Calculations on C15 ThOs2 with r2SCAN meta-GGA yield a mass density of 17.86 g/cm³, a cohesive energy (E_coh) of 7.58 eV/atom and a density of states at the Fermi level of 0.757 per eV per atom.
With r2SCAN meta-GGA, we obtain for Rh4P5Te3 in R3 a magnetic moment of 0.00 μB per atom.
Calculations on the ZIF built from Zn nodes and 2-CN linkers containing H in positions 4 and 5 with PBE-D3 yield a K (uniform strain) of 6.47 GPa, a static dielectric constant of 2.60 and a mass density of 1.03 g/cm³.
With r2SCAN meta-GGA, we obtain for NdNiSi in I41md (remark: 4f moments left out) a magnetic moment of 0.00 μB per atom.
With rev-vdW-DF2, we obtain for PdAu2TiO6 in P-1 a magnetic moment of 0.00 μB per atom.
With r2SCAN meta-GGA, we obtain for tetragonal LaPt2Ge2 a formation energy of -1.03 eV/atom.
Calculations on YAgTe2 in P-421m with r²SCAN+rVV10 yield a calculated bandgap energy of 1.07 eV.
Calculations on NdNi4Tl in F-43m with r2SCAN meta-GGA yield a mean atomic volume of 15.1 Å³ per atom.
With r²SCAN, we obtain for silicon alloyed with 35% germanium and grown at 500 °C with 10^20 gallium atoms per cubic centimeter (remark: an upper limit) a log10 of the number of compensating elementary charges per cm³ of 12.
Calculations on P replacing S in zinc thioaluminate in P21 with the study of a defect (r²SCAN, against HSE06's band edges, with one trapped carrier's self-interaction removed) yield a defect formation energy E_f (E_F at midgap, most favorable chemical potentials) of 0.25 eV.
Calculations on ordered Cs0.5Rb0.5H in Fm-3m with PBEsol's bands and phonons, by Fröhlich's formula yield a larger of the electron and hole Fröhlich coupling constants of 1.8.
With r²SCAN+rVV10, we obtain for the (001) surface of PbInF7 in P21 an IE (semilocal DFT) of 11.28 eV and a semilocal electron affinity χ = E_vac − E_C of 8.62 eV.
Calculations on NbNi2Pt6 in P-31m with DFT (PBE) yield a magnetic moment of 0.00 μB per atom.
With r2SCAN meta-GGA, we obtain for Cs3Pb2F11 in I4/mmm an ion-clamped dielectric constant (r²SCAN) of 2.12.
Calculations on Sr2CdAs2 in Cmc21 with HSE06 hybrid DFT yield a calculated bandgap energy of 1.20 eV.
Calculations on the (11-20) surface of DyCoSi3 in P-6m2 (no spin) with r2SCAN meta-GGA yield a surface energy of 1.64 J/m2.
With r2SCAN meta-GGA, we obtain for ThOs2SiC in Cmcm a mean atomic volume of 15.9 Å³ per atom.
Calculations on Nb2TcRhAs2 in P-4m2 with r2SCAN meta-GGA yield a mean atomic volume of 17.6 Å³ per atom.
With r2SCAN meta-GGA, we obtain for the (001) surface of TbCo2Si2 in I4/mmm (no spin) a surface energy of 1.83 J/m2.
With r²SCAN+rVV10, we obtain for La2SnSb3 in P-4m2 a mean atomic volume of 30.3 Å³ per atom.
Calculations on Ca2P2S6 in P21/c with r2SCAN meta-GGA yield a magnetic moment of 0.00 μB per atom.
With PBEsol, we obtain for h-BN monolayer with 1 B and 1 N removed and 2 C and 1 Si added (configuration 146187) an E − E_initial of -3.03 eV.
With r2SCAN meta-GGA, we obtain for the (100) surface of CsPaO3 in Pm-3m an ionization energy of 4.21 eV.
Calculations on CrFeP2 in Pmn21 with r2SCAN meta-GGA yield a magnetic moment of 0.79 μB per atom.